Simulation summary

We ran HSE on HgZn3Te4 (Cm) and found that its formation energy per atom is -0.52 eV atom⁻¹.
When Bi2SrLi4 (#166) is calculated with r²SCAN, the volume is 24.6 Å³/atom.
When a (10-11)-oriented Zn2CaSb2 surface (#164) (10.2 Å film) is calculated with r²SCAN, the mean NN distance is 2.739 Å, the slab thickness between the outermost nuclei is 7.591 Å and the separation of the closest pair of atoms is 2.589 Å.
When a neutral oxygen-site vacancy (site 4 of 5) in OsBa2HO6 (#8) (30-atom cell) is calculated with HSE (remark: not the ground state), the calculated energy gap between occupied and unoccupied states is 1.240 eV, the net magnetic moment of the simulation cell (spin only) is 5 μB and the maximum site-projected spin moment is 1.246 μB.
When BeV2O6 (C2) is calculated with SCAN+rVV10, the calculated largest energy gap near the Fermi level is 2.776 eV and the calculated energy gap between occupied and unoccupied states is 2.776 eV.
When a (100)-oriented Sc5AsSe4 surface (#71) (3.8 Å film) is calculated with GGA-PBEsol, the calculated VBM–CBM gap is 0.00 eV.
We ran r²SCAN+D3(BJ) on Cs4CuAg3O4 (Fmm2) and found that its mixing enthalpy with respect to I4/mmm CsAgO and I4/mmm CsCuO is -0.371 meV per atom.
When a (110)-oriented C49-titanium disilicide surface (10.2 Å film) is calculated with HSE12s, the electronic density of states near the Fermi level (within about 0.2 eV) is 0.259 states/eV per atom.
When the (101) surface of Mg2PdSn2 (I41/amd) (9.1 Å film) is calculated with DFT-LDA, the electron work function is 4.03 eV.
When Ta8NiPt3 (P422) is calculated with EAM (force field), the shear modulus (VRH average) is 54.88 GPa, the Hill-averaged Young's modulus is 149.4 GPa, the maximum phonon frequency at Γ (simulation cell) is 234.5 cm⁻¹, the mixing enthalpy with respect to I4/mcm Ta2Ni and I4/mcm Ta2Pt is -3.585 meV per atom, the Poisson's ratio (Hill) is 0.361 and the speed of sound (longitudinal, polycrystalline) is 3.878 km s⁻¹.
We ran PBEsol+D3 on ordered Ga0.5Al0.5Se0.5S0.5 (#156) and found that its harmonic average of the effective mass of holes over crystal directions is 0.534 m0.
We ran r²SCAN on the (110) surface of LiZrRhPb (F-43m) (13.7 Å film) and found that its electron work function is 3.14 eV.
When bismuth incorporated on the palladium sublattice in L12 Pd3Fe (1 in 24) is calculated with HSE (remark: doubtful: it includes the strain energy of another functional's geometry), the substitution energy E_sub is -0.12 eV.
We ran PBE0 on a neutral Mn vacancy in UMnO4 (Imma) (24-atom cell) (remark: doubtful) and found that its calculated largest energy gap near the Fermi level is 0.718 eV and its calculated energy gap between occupied and unoccupied states is 0.000 eV.
When Ti2MoNi9 (P4/mmm) is calculated with r²SCAN, the electronic density of states near the Fermi level (within about 0.4 eV) is 1.068 states/eV per atom.
When the (110) surface of MgYPdAu (F-43m) (7.2 Å film) is calculated with rMS-RPBEl, the electron work function is 3.29 eV.
We ran AM05 on a neutral interstitial oxygen atom in PtBaN (#131) (24-atom cell) and found that its electronic density of states near the Fermi level (within about 0.4 eV) is 0.335 states/eV per atom.
We ran HSE on UKCsBr6 (#216) and found that its maximum site-projected spin moment is 1.947 μB.
We ran GGA-PBEsol on Zn substituting for Ag (site 2 of 2) in Ag2SbAlTe4 (I-4) (1 in 10) and found that its substitution energy E_sub is 0.07 eV.
When a (100)-oriented SnAu2Ba2 surface (#71) (9.5 Å film) is calculated with r²SCAN+SOC (remark: doubtful), the electronic density of states near the Fermi level (within about 0.2 eV) is 0.486 states/eV per atom.
When hexagonal Sb2Te is calculated with optPBE-vdW (remark: doubtful), the electronic density of states near the Fermi level (within about 0.4 eV) is 0.160 states/eV per atom.
We ran HSE on the (010) surface of YCuSTe (P21/c) (7.4 Å film) and found that its mean NN distance is 2.421 Å, its slab thickness between the outermost nuclei is 6.959 Å and its separation of the closest pair of atoms is 2.262 Å.
We ran HSE06@PBE on a (110)-oriented rubidium hexafluorosilicate surface (#225) (5.9 Å film) and found that its calculated direct band gap is 8.632 eV.
We ran DFT-LDA on a 2D form of Pt2Sn3S10 (#12) (2 layers) (remark: doubtful) and found that its me* is 0.90 m0.